When a Ga atom (bonded to 5 O; 2.44 Å from the defect) at an O vacancy holding two H (charge +2; as one H on metal and a hydroxyl; the missing O was bonded to 4 In; nearest metals In at 2.0 Å, In at 2.3 Å, In at 2.4 Å, In at 2.7 Å and In at 3.6 Å) in amorphous In-Ga-Zn oxide (In:Ga:Zn = 2:1:1) is calculated with HSE06 on r2SCAN geometries (remark: such values missed their lab check; a learned potential made the glass), the ⁷¹Ga QCC (C_Q) is 18.8 MHz.
When the gas-phase dissociation RuO3F2⁻ → RuO2F2 + O⁻ is calculated with ωB97M-V//ωB97X-D3(BJ) (remark: not checked against measurements; unsure, as CCSD(T) disagrees; spin-contaminated), the E_diss at 0 K is 5.09 eV.
When Si replacing Ni at the (101) twin boundary in NiSi with the MnP structure (substituting on the most open Ni site, one antisite atom per 1.01 nm²) is calculated with r2SCAN (remark: not checked against measurements; the antisite atom relaxes over 1 Å off that site), the segregation energy relative to a substitutional site in bulk NiSi (negative = favorable segregation) is -1.86 eV.
When N1 Sn3 Zr5 (space group P6_3/mcm) (r2SCAN structure) is calculated with PBEsol, the product of bulk resistivity and electron mean free path for current along a, with constant mean free path is 31.4 ×10⁻¹⁶ Ω m², the ρ₀λ product along c (constant mean free path approximation) is 17.8 ×10⁻¹⁶ Ω m² and the ratio λ/⟨σ⟩ of mean free path to direction-averaged conductivity (constant λ) is 25.0 ×10⁻¹⁶ Ω m².
When the reaction H2O2 + Ti(OH)3(OTi(OH)3) → Ti(OH)3(OOH) + Ti(OH)4 in aqueous solution (undissociated molecules at 1 mol/L in pure water, no explicit solvent) is calculated with ωB97M-V/SMD//B3LYP-D4 (remark: checked against only a few measurements), the ΔG of reaction (25 °C) is 9.8 kJ/mol and the electronic energy of reaction is 22.6 kJ/mol.
When the S + Sb system (two neutral atoms in free space) (lowest electronic state found, head-on collision, by centre-of-mass energy) is calculated with scalar-relativistic MP2 (remark: not checked against measurements), the distance of closest approach at 1000 eV is 0.577 Å.
We ran CCSD(T)//ωB97X-D3(BJ) on gaseous PbF (name: lead monofluoride) (remark: not checked against measurements) and found that its vertical ionization potential is 7.57 eV, its ionization energy (adiabatic) is 7.50 eV, its EA (vertical) is 0.88 eV, its AEA is 0.97 eV and its E(neutral) − E(anion) at the anion's equilibrium geometry is 1.03 eV.
We ran LAK on an O vacancy in a stack of monoclinic HfO2(001) sandwiched between TaN(001) electrodes (7.6 Å from the electrode's outer plane at interface 1, in the monoclinic HfO2, at a site bonded to 3 Hf, 7.5×10¹³ per cm²) (remark: one site in one model) and found that its charge state at the electrode Fermi level is 0.00 e.
We ran rev-vdW-DF2//r2SCAN+rVV10 on the removal of one surface atom as Ti(g) on bare TiN(100) (0.71 nm² cell) (remark: not checked against measurements; an upper bound) and found that its energy cost of removal at the easiest site found, with any ligands abstracted from the surface is 9.17 eV.
We ran r2SCAN + T-matrix and Boltzmann transport on a vacancy on Ge's site in zinc-blende GeSi (space group F-43m) (ordered model, charge +2, no free-carrier scattering, 1e20 defects/cm³, 300 K, relaxation-time approximation) (remark: this method missed its lab check on dopants that give free carriers; the real, disordered material conducts heat much less well; a lower structure may have been missed; this charge state may not be the stable one; rough, as an atom is too loosely held to be harmonic; sensitive to a small gap between the defect's levels) and found that its upper cutoff frequency for 50% of the cumulative phonon thermal conductivity is 1.1 THz and its cutoff phonon mean free path for 50% accumulation of κ_lat is 450 nm.
When Ru(CH2CHCHCH2)(PhEt) adsorbed on Ru(0001) precovered with 7.5 H per nm² (1.59 nm² cell, PhEt: ethylbenzene) is calculated with RPBE//rev-vdW-DF2 (remark: the same calculation in rev-vdW-DF2 missed its lab check on clean surfaces), the surface binding energy of the adsorbate, Eb (negative if bound) is -0.24 eV and the ΔΔE_ads vs. clean surface (positive = weaker binding) is 0.16 eV.
We ran scalar-relativistic ωB97M-V on an isolated pair of neutral Fe and Se atoms (lowest electronic state found, classical scattering by the repulsive part of the potential, by centre-of-mass energy) (remark: not checked against measurements) and found that its momentum-transfer cross section at 100 eV is 3.70 Å², its momentum-transfer cross section at 300 eV is 2.33 Å², its momentum-transfer cross section at 1000 eV is 1.24 Å² and its momentum-transfer cross section at 3000 eV is 0.620 Å².
We ran transition-state theory on r2SCAN+rVV10 on dichlorobis(cyclopentadienyl)hafnium adsorbed on a full inhibitor layer of aniline (bound by aniline → C6H6N* + ½ H2; 2.0 per nm²) on clean W(110) (1.48 nm² cell, gas at 10 Pa) (remark: not checked against measurements; with estimated vibrations) and found that its log10 θeq of the intact molecule at 250 °C, neglecting reactions is -4.3.
We ran ωB97X-D3(BJ) on the gas-phase ligand exchange Ir(MeCp)(chd) + Al(CH3)3 → Ir(CH3)(chd) + Al(MeCp)(CH3)2 (chd: 1,3-cyclohexadiene) and found that its bond length r(Ir–C) (reactant 1, reacting bond) is 2.18 Å, its Mayer bond order of the reacting Ir-C bond in the first reactant is 2.12, its first reactant's Hirshfeld charge on iridium is 0.15 e, its reacting Al-C bond distance in reactant 2 is 1.96 Å, its Mayer bond order (MBO) of the reactive Al–C bond in the second reactant is 1.05 and its q(Al) (Hirshfeld, second reactant) is 0.59 e.
When the gas-phase reaction Si(OH)(OtBu)3 → Si(OtBu)3 + OH is calculated with r2SCAN-D4//PBE0-D3(BJ) (remark: not checked against measurements), the enthalpy of bond dissociation at 298 K is 549.8 kJ/mol.
When a C atom (in C12H15HfO; bonded to 3 C and Hf; one of 2 alike) of the adsorbed product of the step O-Hf(MeCp)2(OMe)* + H2O → O-Hf(MeCp)2(OH)* + MeOH (earlier: Hf(MeCp)2Me(OMe) binds at O-H and loses Me as CH4) on hydroxylated (-111) surface of monoclinic HfO2 with 2.3 terminal and 2.3 bridging OH groups per nm² (coverage 0.76 per nm²) is calculated with HSE06 ΔSCF on r2SCAN+rVV10 geometries (remark: not checked against measurements; the product may have lower forms), the core-level C 1s binding-energy shift (relative to C bonded to 3 C and Hf in gaseous Hf(MeCp)2Me(OMe)) is -0.08 eV.
When an isolated pair of neutral Be and S atoms (lowest electronic state found) is calculated with scalar-relativistic r2SCAN, the E_HOMO at R = 0.07 Å is -1.88 eV, the E_HOMO at R = 0.1 Å is -2.31 eV, the E_HOMO at R = 0.125 Å is -2.60 eV, the E_HOMO at R = 0.15 Å is -2.55 eV, the E_HOMO at R = 0.2 Å is -3.28 eV and the E_HOMO at R = 0.25 Å is -8.05 eV.
When the reaction SiF2(GeH3)2 + H2O → SiF2(OH)(GeH3) + GeH4 in aqueous solution (undissociated molecules at 1 mol/L in pure water, no explicit solvent) is calculated with ωB97M-V/SMD//B3LYP-D4 (remark: checked against only a few measurements), the ΔG of reaction (25 °C) is -113.8 kJ/mol and the electronic energy of reaction is -98.0 kJ/mol.
When the reaction Ru(EtCp)2 → C14H17Ru* + H* (by C-H scission; Ru(EtCp)2 = bis(ethylcyclopentadienyl)ruthenium) at a full inhibitor layer of aniline (bound by aniline → C6H6N* + ½ H2; 2.6 per nm²) on bare Mo(110) (1.54 nm² cell, gas at 10 Pa) is calculated with transition-state theory on optB88-vdW//r2SCAN+rVV10 (remark: not checked against measurements; an unconfirmed saddle; with estimated vibrations), the Arrhenius parameter Ea for the rate constant from the adsorbed state at 250 °C is 2.28 eV, the log10 of the surface reaction rate constant relative to the adsorbed state, k in s⁻¹, T = 250 °C is -9.1 and the log10 γ (γ = reaction probability per collision) at 250 °C is -19.8.
When the Sc + Ag system (two neutral atoms in free space) (lowest electronic state found, relative to the separate atoms) is calculated with scalar-relativistic ωB97M-V (remark: not checked against measurements), the interatomic potential energy U(r) at r = 0.25 Å is 10174.3 eV, the interatomic potential energy U(r) at r = 0.3 Å is 6728.4 eV, the interatomic potential energy U(r) at r = 0.35 Å is 4519.7 eV, the interatomic potential energy U(r) at r = 0.4 Å is 3164.8 eV, the interatomic potential energy U(r) at r = 0.45 Å is 2287.0 eV and the interatomic potential energy U(r) at r = 0.5 Å is 1694.8 eV.
When Mn substituting for Mg in magnesium monoxide (space group Fm-3m) (neutral, 5 unpaired electrons) is calculated with r2SCAN, the isotropic on-site force constant of Mn is 12.1 eV/Å².
When ligand exchange in water (C3H10N2 + [Ga(H2O)6]³⁺ ⇌ [Ga(C3H10N2)(H2O)4]³⁺ + 2 H2O) (ligand, in any protonation state: 1,3-diaminopropane) is calculated with r2SCAN-D4/SMD//B3LYP-D4 with no outer waters (remark: the same calculation in ωB97M-V/SMD missed its lab check; the method's mean absolute error on like measurements is 8.8 log units), the lg K for complex formation at 25 °C is 17.6.
When gaseous InCl2(NEt2) (name: dichloro(diethylamido)indium) is calculated with ωB97M-V//ωB97X-D3(BJ) (remark: not checked against measurements), the vertical ionization potential is 8.38 eV, the EA (vertical) is 0.27 eV, the AEA is 1.78 eV and the E(neutral) − E(anion) at the anion's equilibrium geometry is 2.70 eV.
When SiBr adsorbed on Si-terminated hexagonal MoSi2(10-11) is calculated with RPBE//rev-vdW-DF2 (remark: the same calculation in rev-vdW-DF2 missed its lab check), the formation energy relative to SiH4(g), HBr(g) and H2(g) is -1.27 eV.
When near-interface oxygen vacancy in a-HfO2/a-Al2O3 (1.0 Å into the amorphous Al2O3 from interface 2, at a site bonded to 2 Al + 1 Hf) is calculated with r2SCAN (remark: one site in one model; not converged with the cell's size; a lower structure may be missing; the same calculation in HSE06 missed its lab check), the ε(+2/0) − E_VBM, a-HfO2 is 3.02 eV.
When fluorine incorporated in place of oxygen in an amorphous In-Ga-O network (In-to-Ga ratio of 1 to 2) (charge -1, as a fluoride ion, with two electrons trapped near it, with F bonded to Ga at 1.93 Å, Ga at 1.99 Å) is calculated with r2SCAN (remark: a learned potential made the glass; in a larger cell the conduction band may take its electrons), the highest local vibrational mode frequency of the defect (harmonic, frozen host) is 427 cm^-1 and the Bader charge of that F is -0.80 e.
We ran ωB97X-D3(BJ) on gaseous SnMeF⁺ (doublet, cation of: fluoro(methyl)tin) and found that its Sn–C interatomic distance is 2.306 Å, its Sn–F interatomic distance is 1.888 Å and its ∠C–Sn–F is 99 deg.
We ran a collision-limit estimate on PBE0-D3(BJ) on the gas-phase reaction BiMe2(OtBu) → BiMe2 + OtBu (remark: not checked against measurements) and found that its log10 of an upper bound on the high-pressure rate constant in s⁻¹ at 200 °C is -7.9, its log10 of an upper bound on the high-pressure rate constant in s⁻¹ at 300 °C is -3.2 and its log10 of an upper bound on the high-pressure rate constant in s⁻¹ at 400 °C is 0.2.
When an O atom (bonded to 2 In, 1 Ga and 1 Zn at 1.84 to 2.47 Å) in amorphous In-Ga-Zn-O (In:Ga:Zn = 1:2:1) (defect-free, quenched sample 3) is calculated with LAK on r2SCAN geometries (remark: such values missed their lab check; a learned potential made the glass; the sign means little, as η is near 1), the ¹⁷O quadrupolar coupling constant C_Q is -2.73 MHz.
We ran rev-vdW-DF2//r2SCAN+rVV10 on Cl adsorbed on clean Pd(110), coverage 4.7 nm⁻² (0.86 nm² cell) (remark: its electronic state is in doubt; r2SCAN+rVV10 missed its lab check on level shifts; r2SCAN+rVV10's magnetism here may be an artefact) and found that its work function (WF) is 5.99 eV and its Δφ vs. the unmodified surface is 0.96 eV.
When gaseous MoCpCl(CO)3 (name: tricarbonylchloro(cyclopentadienyl)molybdenum) is calculated with ωB97M-V//ωB97X-D3(BJ) (remark: not checked against measurements), the vertical ionization potential is 7.90 eV, the ionization energy (adiabatic) is 7.34 eV, the EA (vertical) is 0.56 eV, the AEA is 1.47 eV and the E(neutral) − E(anion) at the anion's equilibrium geometry is 2.19 eV.
We ran PBEsol ΔSCF on r2SCAN+rVV10 geometries on an O atom (in C3H8ClOSi; bonded to H and Si; accepting an H bond from O, donating an H bond to O) of the adsorbed product of the step O-Si(nPr)Cl2* + H2O → O-Si(nPr)Cl(OH)* + HCl (earlier: Si(nPr)Cl3 binds at O-H and loses Cl as HCl) on α-cristobalite SiO2 (101) with silanol number αOH = 4.9 nm⁻² (single silanols) (coverage 0.61 per nm²) (remark: not checked against measurements; the product may have lower forms) and found that its O 1s binding energy shift relative to O bonded to 2 H in gas-phase H2O is -1.67 eV.